Computed values

Calculations on the band of the C-C stretch of CH3 bonded to C (mixed with the rock of CH3 bonded to C; the higher in wavenumber of 2 such; one mode per cell) at the reacting site after the step O-HfCl3* + iPrOH → O-HfCl2(OiPr)* + HCl (earlier: HfCl4 binds at O-H and loses Cl as HCl) on α-cristobalite SiO2(101) surface with 4.9 single silanol groups per nm² (1.6 nm² cell) with PBEsol (remark: not checked against measurements; another conformer than in r2SCAN+rVV10; the product may have lower forms; rough, from few k-points) yield an IR band intensity per simulation cell (sum over both field directions parallel to the surface) of 27 km/mol.